DFT results

1. gas-phase reaction InMe2(SiCl3) → InMe2 + SiCl3: a collision-limit estimate on ωB97M-V//PBE0-D3(BJ) (remark: not checked against measurements) common logarithm of an upper bound on the high-pressure-limit rate constant in s⁻¹ at 200 °C -12.4, common logarithm of an upper bound on the high-pressure-limit rate constant in s⁻¹ at 300 °C -7.0, common logarithm of an upper bound on the high-pressure-limit rate constant in s⁻¹ at 400 °C -3.1
2. hydrogen interstitial (H_i) in amorphous Ga-Zn oxide with Ga:Zn = 5:1, 174-atom supercell, sample 6: DD-PBE0 (remark: a learned potential made the glass; not checked against measurements) E$_{CBM}$ − ε(+1/-1) for the lowest-energy site at each q (hydride only at q = -1) 0.01 eV, energy of the conduction band minimum relative to the (+1/-1) transition level, between each charge state's most favourable site 0.18 eV
3. In-Ga-Zn oxide (amorphous, 4:2:3 metal atomic ratio), O atom (bonded to 3 In and 1 Zn; 3.96 Å from the defect) at an O vacancy (charge +2; the missing O was bonded to 2 In, 1 Ga and 1 Zn; nearest metals Zn at 2.0 Å, In at 2.2 Å, Ga at 2.3 Å, In at 2.6 Å and Zn at 3.1 Å): r2SCAN (remark: such values missed their lab check; a learned potential made the glass) ¹⁷O NMR quadrupolar coupling parameter C_Q -3.74 MHz, EFG tensor asymmetry 0.20
4. alpha-quartz SiO$_2$, vacancy on the oxygen sublattice adjacent to a vacancy on the silicon sublattice ($\mathrm{V_{O}}$–$\mathrm{V_{Si}}$), charge -1, spin 1/2, about C1 symmetry, nucleus: Si with 4 O at 1.59 to 1.65 Å, 1.59 Å from the atom with the most spin: r2SCAN on HSE06 geometries (remark: the isotropic part lacks core polarization) isotropic part of the ²⁹Si hyperfine tensor 24.1 MHz, anisotropic ²⁹Si hyperfine constant b (A∥ = a + 2b) -1.78 MHz
5. OH-terminated amorphous InGaZnO$_4$ (6.9 OH nm⁻²), surface O atom (bonded to Ga and In, and to Zr of the adsorbate; 0.4 Å below the adsorbate-free surface's top heavy atom) beside reacted Zr(NMe2)4 (turned into C8H25N4Zr (with H from the slab, on Ga and O)), surface coverage 0.86 nm⁻²: r2SCAN+rVV10 (remark: one small patch, and a learned potential made the glass; the surface is metastable, as it has a lower form; other products may be lower) r(O-Ga) 1.93 Å, r(O-In) 2.07 Å, d(O–Zr_ads) 2.16 Å
6. Ta at the Ru(0001)/TiN(111) coincidence interface with N-terminated TiN, solute coverage 1 atom per 1.01 nm², 16:13 coincidence cell, 13.9° rotation, TiN strained 0.3% and 0.3%: RPBE (remark: the same calculation in r2SCAN missed its lab check; an idealized interface, with no sites tried inside the TiN) Rice-Wang ΔW$_{sep}$ per solute, solute retained on the cleaved Ru surface (< 0 embrittling) 1.29 eV
7. peroxide center from intrinsic hole trapping (q = +2) in amorphous indium-gallium-zinc oxide with a metal atom ratio of 2:3:1, on atoms within a few Å of an O site at the top of the valence band, originally bonded to Ga at 1.89 Å, Zn at 2.12 Å, In at 2.24 Å, In at 2.33 Å: HISS (remark: a learned potential made the glass; not checked against measurements, and a related check on crystals missed; one site in one model) E$_c$ − ε(2+/0) 2.54 eV, ε(2+/0) − E$_v$ 1.12 eV
8. gas-phase fragmentation of the SnClBr$_3$⁻ anion to Br⁻ and neutral SnClBr$_2$: ωB97M-V//ωB97X-D3(BJ) (remark: not checked against measurements) dissociation energy at 0 K 2.24 eV
9. interfacial C in the Mo(110)/SiO$_2$(0001) coincidence interface (crystalline SiO$_2$, α-quartz structure, O-terminated), solute coverage 1 atom per 1.19 nm², 17:6 coincidence cell, 4.7° rotation, SiO$_2$ strained -0.9% and -4.3%: r2SCAN (remark: not checked against measurements; an idealized interface, with no sites tried inside the SiO2; the partner has distorted; the conductor would break within itself first; the fracture surfaces are metastable; the bare oxygen-rich face may have a lower form) fracture-surface segregation energy of an interstitial solute relative to bulk Mo, solute on the Mo side (negative if bound) -1.83 eV
10. oxygen interstitial (O_i) in amorphous In-Ga oxide with In:Ga = 1:5, peroxo species when q = 0, r(O–Ga) = 1.99, 2.07 Å and, for the partner atom, r(O′–Ga) = 1.88, 2.34 Å: HSE06 (relaxed in HSE06) (remark: a learned potential made the glass; not checked against measurements, and a related check on crystals missed; one site in one model) ε(0/2-) − E$_v$ 1.19 eV
11. Si$_{0.5}$Ge$_{0.5}$(100)-(2×1):H (one H per dimer atom), etch step (*Ge)(*GeH)(*Si)Si(OH) + H2O(g) + H2O(g) → (*GeH)(*Si)Si(OH)2 + *GeH + H2O(g) (H2O breaking the Si-Ge back bond, with a second H2O as the proton's relay), silicon atom with starting bonds of 1.66 Å to oxygen, 2.36 Å to silicon and 2.40 and 2.47 Å to germanium, losing the 2.40 Å bond, 1.22 nm² simulation cell: r2SCAN+rVV10 (remark: one random arrangement of the alloy) outward dipole moment of the cell at the TS relative to the unreacted surface 0.20 e Å, partial atomic charge (Hirshfeld) of the reacting Ge in the transition structure -0.06 e, partial atomic charge (Hirshfeld) of the reacting Si in the transition structure 0.29 e, change in outward dipole moment per cell after the reaction step and removal of any gaseous product, relative to the surface before the step -0.02 e Å
12. α-Al$_2$O$_3$ (0001) (hydroxylated, bridging OH: 15.3 nm⁻²), surface Al atom (bonded to 5 O; 1.3 Å below the adsorbate-free surface's top heavy atom) beside the adsorbed product of the step OH* + CF3COOH → O2CCF3* + H2O, surface coverage 0.73 nm⁻²: PBEsol ΔSCF on r2SCAN+rVV10 geometries (remark: its lab check passed, but had no case like this; the product may have lower forms) Al 2p3/2 chemical shift referenced to the substrate's own Al 2p3/2 line 0.40 eV